First-principles data

With MACE-MPA-0 (machine-learned potential), we obtain for MnAu7 (I4/mmm) (on the lattice of MnPt7) a maximum zone-centre vibrational frequency of the computational cell of 213.8 1/cm.

With PET-OMAD-S (machine-learned potential), we obtain for Y2GaSi2 (C2/m) a maximum zone-centre vibrational frequency of the computational cell of 389.1 1/cm.

With PBEsol, we obtain for Sr7MgSi4 (P-43m) a maximum zone-centre vibrational frequency of the computational cell of 235.3 1/cm.

With PET-OMat-S (machine-learned potential), we obtain for PdNi4 (I4/m) a maximum zone-centre vibrational frequency of the computational cell of 265.6 1/cm.

With r²SCAN, we obtain for In2AlGaPAs3 (Cm) a maximum zone-centre vibrational frequency of the computational cell of 385.1 1/cm and a mixing energy relative to In2Al2PAs3 and In2Ga2PAs3 in the Fmm2 structure of 1.156 meV/atom.

With r²SCAN+D3(BJ), we obtain for AlSF (P3m1) a maximum zone-centre vibrational frequency of the computational cell of 824.0 1/cm.

Calculations on CuNiAuIn2 (Cm) with PET-OMat-S (machine-learned potential) yield a maximum zone-centre vibrational frequency of the computational cell of 218.2 1/cm.

Calculations on Rb2VF4 (I4/mmm) (+0.5% biaxial strain in the (001) plane) with r²SCAN yield a maximum zone-centre vibrational frequency of the computational cell of 496.2 1/cm, a maximum atom-resolved spin moment of 2.415 μ_B, a ΔE vs. the undeformed cell of 0.333 meV/atom and an average in-plane normal stress (+ tensile, − compressive) of 0.610 GPa.

Calculations on ZnCdHgSe2Te (Cm) with PBEsol yield a maximum zone-centre vibrational frequency of the computational cell of 203.2 1/cm and a mixing energy relative to Cd2HgSe2Te and Zn2HgSe2Te in the P3m1 structure of -0.009 meV/atom.

Calculations on Ta3Nb3As3Sb2P (C2) with r²SCAN yield a maximum zone-centre vibrational frequency of the computational cell of 347.7 1/cm and a mixing energy relative to TaNbAsP and TaNbAsSb in the Imm2 structure of 39.77 meV/atom.

Calculations on K2GeAs2 (Ibam) with MACE-MPA-0+D3(BJ) (machine-learned potential) yield a maximum zone-centre vibrational frequency of the computational cell of 249.7 1/cm.

Calculations on CdMgZnSSe2 (Cc) with HSE06 yield a maximum zone-centre vibrational frequency of the computational cell of 336.7 1/cm and a mixing energy relative to CdZn2SSe2 and CdMg2SSe2 in the Imm2 structure of 3.735 meV/atom.

Calculations on K2Lu4TaNbO12 (Cm) with SevenNet-l3i5 (machine-learned potential) yield a maximum zone-centre vibrational frequency of the computational cell of 777.7 1/cm.

With r²SCAN, we obtain for CdZnAlIn3O8 (R3m) a maximum zone-centre vibrational frequency of the computational cell of 680.5 1/cm.

With r²SCAN, we obtain for Cs3Au2Cl2Br3 (I4/mmm) a maximum zone-centre vibrational frequency of the computational cell of 175.7 1/cm.

With r²SCAN, we obtain for NaLiNi2O4 (P-1) a maximum zone-centre vibrational frequency of the computational cell of 612.1 1/cm, a maximum atom-resolved spin moment of 0.883 μ_B and a mixing energy relative to NaNiO2 and LiNiO2 in the P21/c structure of 18.31 meV/atom.

With HISS, we obtain for ordered Mo0.5W0.5O2 (P4/mmm) a maximum zone-centre vibrational frequency of the computational cell of 755.4 1/cm and a maximum atom-resolved spin moment of 1.498 μ_B.

Calculations on Cs2K2GaI5 (C2) with PET-MAD-S 1.6 (machine-learned potential) yield a maximum zone-centre vibrational frequency of the computational cell of 103.2 1/cm and a mixing energy relative to K4GaI5 and Cs4GaI5 in the I4 structure of 14.96 meV/atom.

With PBEsol, we obtain for InGa2AlP2As2 (Cm) a maximum zone-centre vibrational frequency of the computational cell of 417.1 1/cm and a mixing energy relative to In3AlP2As2 and Ga3AlP2As2 in the Cm structure of 13.01 meV/atom.

Calculations on VCu2 (Cmcm) (on the lattice of VAu2) with MACE-MPA-0 (machine-learned potential) yield a maximum zone-centre vibrational frequency of the computational cell of 146.4 1/cm.

Calculations on MgScAlO4 (Imma) with r²SCAN yield a maximum zone-centre vibrational frequency of the computational cell of 696.0 1/cm and a mixing energy relative to MgAl2O4 and MgSc2O4 in the Fd-3m structure of 56.45 meV/atom.

With r²SCAN+D3(BJ)-ATM, we obtain for KHI2 (I4/mcm) a maximum zone-centre vibrational frequency of the computational cell of 773.5 1/cm.

Calculations on RbICl2 (R-3m) with PBEsol yield a maximum zone-centre vibrational frequency of the computational cell of 263.6 1/cm.

With rVV10, we obtain for CuCl3 (C2/m) (-2.4% uniaxial strain along [001]) a maximum zone-centre vibrational frequency of the computational cell of 273.1 1/cm, a maximum atom-resolved spin moment of 0.677 μ_B, a ΔE vs. the undeformed cell of 0.938 meV/atom and a uniaxial stress σ (positive in tension) of -0.590 GPa.

Calculations on Sb2SSe2 (C2/m) with LDA yield a maximum zone-centre vibrational frequency of the computational cell of 254.5 1/cm.

Calculations on Cs2PbClI2Br3 (Fmm2) with PBEsol yield a maximum zone-centre vibrational frequency of the computational cell of 215.9 1/cm.

With r²SCAN, we obtain for BaO2 (Cmcm) a maximum zone-centre vibrational frequency of the computational cell of 885.5 1/cm.

Calculations on SnSi3O8 (P3) with MACE-MPA-0+D3(BJ) (machine-learned potential) yield a maximum zone-centre vibrational frequency of the computational cell of 1185 1/cm.

With r²SCAN, we obtain for In8Bi3P5 (I-4m2) a maximum zone-centre vibrational frequency of the computational cell of 288.7 1/cm and a mixing energy relative to InP and InBi in the F-43m structure of 88.62 meV/atom.

Calculations on Na2MgZnB2N4 (C222) with PET-OMat-S (machine-learned potential) yield a maximum zone-centre vibrational frequency of the computational cell of 1687 1/cm.

With PET-OMat-S (machine-learned potential), we obtain for SrZnInCdGa (C2) (remark: doubtful: it relaxed to a cell whose proportions differ from the given one's by over 8%) a maximum zone-centre vibrational frequency of the computational cell of 178.9 1/cm and a mixing energy relative to SrZnInGa2 and SrZnInCd2 in the Imm2 structure of 29.87 meV/atom.

Calculations on MgZn3O2S2 (Pmm2) with r²SCAN yield a maximum zone-centre vibrational frequency of the computational cell of 572.9 1/cm.